First-principles data

* alpha-Al2O3 (space group R-3c), interstitial Mn, charge +3, 2 unpaired electrons, no free-carrier scattering, 1e20 defects/cm³, averaged over directions: PBEsol (partly with r2SCAN force constants) + T-matrix and Boltzmann transport (remark: the same calculation in r2SCAN missed its lab check on dopants that give free carriers; the defect's scattering is probably a little low; leaves out scattering by the defect's spin or reorientation) lattice thermal conductivity (LTC) at T = 200 K 43.3 W/(m K), lattice thermal conductivity (LTC) at T = 400 K 19.9 W/(m K), lattice thermal conductivity (LTC) at T = 600 K 13.7 W/(m K)
* clean (001) surface of monoclinic WO3, ordered monolayer of the carboxylic acid C7HF5O2 (R-COOH → RCOO* + H*, R = pentafluorophenyl, H* on a surface anion): optB88-vdW on rev-vdW-DF2 geometries (remark: not checked against measurements; a small difference, which magnifies errors; at one density or more, protons moved, so the layer isn't quite the equation's product) ΔE per added molecule (1.84 → 3.69 molecules/nm², ΔE < 0 favorable) -1.8 eV
* Zn_i in amorphous Zr41Si11N48, initially placed in the largest voids and relaxed, averaged over sites: RPBE on r2SCAN geometries (remark: not checked against measurements; a learned potential made the glass; the glass settled further at some sites) heat of solution relative to bulk Zn 0.78 eV
* Si, Au at a substitutional site paired with Se at a substitutional site, charge 0, spin 1/2, about Cs symmetry, nucleus: Si with 3 Si at 2.32 to 2.33 Å and 1 Au at 2.35 Å, 2.35 Å from the atom with the most spin: DD-PBE0 on HSE06 geometries (remark: sensitive to the k-mesh; the isotropic part lacks core polarization) ²⁹Si isotropic hyperfine coupling constant 17.8 MHz, axial component b of the ²⁹Si hyperfine tensor (A∥ = a + 2b) 0.50 MHz
* elementary step Ir(CH2CHCH2)3* → Ir(CH2CHCH2)2(CH2CCH2)* + H* on CO-covered Ir(111) with 5.6 preadsorbed CO per nm², 1.61 nm² of surface per periodic cell: harmonic transition-state theory on r2SCAN+rVV10//rev-vdW-DF2 (remark: the same calculation in rev-vdW-DF2 missed its lab check on clean surfaces' barriers; the barrier may be too low, as DFT didn't follow the whole path; any barrier to entering the layer is left out; may be too fast, as any rise to the separated fragments isn't counted) log10(s_r) at 300 °C, with s_r the reactive sticking coefficient without blocking by the layer 0.0
* single Au atom adsorbed at an A-type, square-microfaceted step of Re(0001): GGA-PBEsol (remark: the same calculation in r2SCAN+rVV10 missed its lab check on metal adatoms) step-foot adsorption energy, E_ads = E(slab+atom) − E(slab) − E(atom) -4.559 eV
* layer of adsorbed NO on aluminum-terminated NiAl (100), 1.0 nm² of surface per periodic cell: RPBE//rev-vdW-DF2 (remark: not checked against measurements; the surface itself rearranges; at best metastable in rev-vdW-DF2) E_ads per adsorbate at 11.0 nm⁻² (average, negative = bound) -2.33 eV
* CH3F* dissociation to CH3* and F* on C54-phase TiSi2(131) with mixed Si/Ti termination (indexed with a < b < c): harmonic transition-state theory on RPBE//rev-vdW-DF2 (remark: a structure isn't fully relaxed) log10(k_f/s⁻¹) at 200 °C 10.0, log10(k_f/s⁻¹) at 300 °C 10.7, log10(k_f/s⁻¹) at 400 °C 11.2, log10 of the reverse rate constant in s⁻¹ at 300 °C, per site at unit coverages -7.3, log10 of the fraction of gas-phase collisions with the surface that lead to reaction at 300 °C -1.9
* zinc-blende ZnS(110), with one H2S for each top Zn, a third of them split into SH and H, band of the Si-S stretch of SH bonded to Si and Zn (one mode per cell) at the reacting site after the step S-H* + SiMe3(NMe2) → S-SiMe3* + HNMe2, 1.2 nm² cell: r2SCAN+rVV10 (remark: not checked against measurements; the product may have lower forms) IR band intensity per simulation cell (electric field along the surface normal) 14 km/mol
* XeF2 adsorbed on hydroxylated β-Ga2O3(010), with 5.8 terminal OH and 5.8 bridging OH per nm², coverage 0.73 per nm², intact: ωB97M-V//r2SCAN+rVV10 (remark: not checked against measurements; at best metastable, as a reacted form is lower in r2SCAN+rVV10) adsorbate binding energy E_b (more negative = stronger binding) -0.78 eV
* Re_4/α-cristobalite SiO2(101) with 4.9 single Si–OH groups per nm², minimum-energy surface-parallel geometry: r2SCAN+rVV10 (remark: may include a change of the surface itself; the flat form isn't level) shortest Re-Re bond length in the cluster 2.24 angstrom, shortest bond length to surface O 2.22 angstrom, total Bader charge of the cluster 0.19 e, total Hirshfeld spin moment of the cluster 0.0 μB, energy to detach the cluster from the support with its shape held frozen (positive if bound) 2.16 eV
* aqueous [Mo(C2H3O2)(OH)3(H2O)2], octahedral, triplet, ligand bound by 1 carboxyl O; ligand, in any protonation state: acetate: ωB97M-V/SMD//B3LYP-D4 with 12 explicit outer waters combined IAO charge of all outer-sphere H2O molecules 0.02 e
* (2×1)-reconstructed Si0.5Ge0.5(100) surface with each dimer atom terminated by one hydrogen atom, etch step (*Ge)(*Si)(*SiH)GeH + H2O(g) → (*Ge)(*Si)GeH(OH) + *SiH2 (H2O breaking the Ge-Si dimer bond), Ge centre, starting bond lengths Ge–H 1.54 Å, Ge–Si 2.40 Å, Ge–Si 2.46 Å, Ge–Ge 2.44 Å, 2.46 Å bond cleaved, surface area per cell 1.22 nm²: HSE06-D3(BJ)//r2SCAN+rVV10 with a ωB97M-V cluster correction (remark: not checked against measurements; one random arrangement of the alloy) adsorption energy of the pre-reaction complex (negative if exothermic) -0.22 eV, E(product) − E(separated reactants) -0.09 eV
* GaN, P substitutional on N paired with a missing Ga atom, charge state -3: r²SCAN Bader effective charge of an individual Ga atom at a distance of 3.6 Å from the defect center 1.62 e, average Bader charge of 2 Ga atoms 3.7 Å from the defect center 1.61 e
* Al (space group Fm-3m), kink in the B step (close-packed, with a triangular microfacet) on the (111) surface, unreconstructed, from the vicinal (9 11 5) surface with kinks 7.1 Å apart and terraces 8.2 Å wide, for the Al atom with 7 neighbours within 3.41 Å: GGA-PBEsol outward displacement from the bulk position normal to the vicinal surface -0.10 angstrom, mean bond-length relaxation (d − d_bulk)/d_bulk -1.9 %
* CuAu-ordered Ga0.5Al0.5As (space group P-4m2), Nb substitutional on Ga, ordered alloy: HSE06 emission FWHM at 300 K for electron capture in charge state +1 0.22 eV
* amorphous HfO2 bearing 6.7 OH groups per square nanometer, C atom (in a molecule with no bond to the surface; bonded to 2 H and 2 C; one of 2 alike) of intact adsorbed Ru(EtCp)2, adsorbed at a surface density of 0.84 × 10¹⁴ per cm²: PBEsol ΔSCF on r2SCAN+rVV10 geometries (remark: not checked against measurements; one small patch, and a learned potential made the glass) core-level C 1s binding-energy shift (relative to C bonded to 2 H and 2 C in gaseous Ru(EtCp)2) -0.81 eV
* SiH3N(CH3)2 adsorbed on the Si-terminated CoSi2(111) surface pre-covered by 5.4 Co nm⁻², 1.12 nm² of surface per periodic cell: rev-vdW-DF2 (remark: an adsorbed state may be short-lived; it may split as it lands) longest Si-H bond length in the adsorbate 1.89 angstrom
* cubic In2O3, Sn substitutional on In paired with a missing In atom, lowest-energy configuration for each charge state: DD-r2SCAN (remark: not checked against measurements) algebraically smallest eigenvalue of P_ij, the elastic dipole tensor, in the -2 charge state with E_F at the valence-band edge (positive if the crystal expands) 0.7 eV, P_2 (principal elastic dipole components ordered P_1 ≤ P_2 ≤ P_3, positive = expansive), q = -2, E_F = E_VBM 2.9 eV, largest eigenvalue of the defect force-dipole tensor at charge -2, with the Fermi level at the valence band edge (positive when the defect expands the lattice) 8.8 eV
* C diffusion along the coherent interface of Cu(111) with two sheets of h-BN, 1:1 surface unit cells, twist angle 0°, in-plane strain in BN of 0.7% and 0.7%: rev-vdW-DF2 (remark: the same calculation in r2SCAN missed its lab check; an idealized interface) migration activation energy E_m of the C interstitial along [-101] 0.33 eV, migration activation energy E_m of the C interstitial along [1-21] 0.33 eV
* monoclinic ZrO2 (space group P21/c), Ti on Zr's site next to a vacancy of O, charge 0, spin 1, on the O site with 3 Zr at a mean 2.09 Å, about C1 symmetry, nucleus: Zr with 6 O at 2.03 to 2.26 Å, 3.39 Å from the atom with the most spin: HSE06 Voronoi atomic spin population ρ 0.198 electrons, s-projected spin magnetization within the atom's PAW sphere 0.015 electrons, PAW-sphere p spin population of the atom 0.004 electrons, integrated d spin density inside the atomic PAW sphere 0.086 electrons, f-projected spin magnetization within the atom's PAW sphere 0.001 electrons
* Ta3N5 with an amorphous structure, reaction Ta-N + NH3 → Ta-NH2 + H-N of one molecule with one Ta-N bond, single reaction site picked for a low TS: breaking bond 1.97 Å, first shell of attacked Ta 5 N, first shell of leaving N 3 Ta, angles to the bond at leaving atom 100° and 135°: transition-state theory on r2SCAN+rVV10 (remark: not checked against measurements; a learned potential made the glass; other bonds change too; the search is unsure in glasses with a metal; includes the molecule's move from another atom, where it may react more easily; the attacked bond doesn't fully break; no tunnelling or back reaction) log10 of the rate constant in s⁻¹ from the pre-reaction complex at 400 °C 9.9, log10 of the rate constant in s⁻¹ from the pre-reaction complex at 900 °C 11.2
* SnO2 with an amorphous structure, one Ar atom, at one cell's bottleneck, in a ring of 5 Sn and 5 O atoms, centred 1.59 Å from the nearest atom of the undisturbed glass, closest contact Ar to O 2.43 Å: r2SCAN+rVV10 (remark: not checked against measurements; a learned potential made the glass; bonds of the glass change; a lower path may be missing) percolation barrier for permeation through the glass, measured from the free gas 5.08 eV, diffusion barrier (highest point on the lowest-barrier path through the glass, relative to the lowest-energy site) 3.22 eV, ZPE correction to the activation energy of permeation 0.04 eV
* reaction Pt(CH3)2(CO)2(g) + 2 (CH3)2NNH2(g) → Pt(s) + 2 CH3NCH2(g) + 2 HCN(g) + 2 CO(g) + 5 H2(g): CCSD(T) with measured sublimation enthalpies Δ_rH(298 K) 2.81 eV